Computed values

crystal	space group	case	theory	remark	E<sub>vac</sub> − E<sub>VBM</sub> [eV]
layered perovskite LaNaO<sub>4</sub>Ti	-	(100) face, slab thickness = 5.6 Å	r2SCAN+D3(BJ)	-	4.64
Mn2GeSe4	I-42m	(101) surface, 5.1 Å film	HSE06	not the ground state; doubtful: this k-mesh is coarse for a metal	6.27
Al<sub>2</sub>S<sub>3</sub>	-	freestanding sheet	LDA	-	7.05
monoclinic MoN<sub>3</sub>Y	No. 11	(110) face, slab thickness = 11.9 Å	vdW-DF-cx	-	5.53